Calculated properties

Q: What does PBEsol give for Ca2ZnTe3 [P6322, No. 182]?
A: The formation energy is -1.04 eV per atom.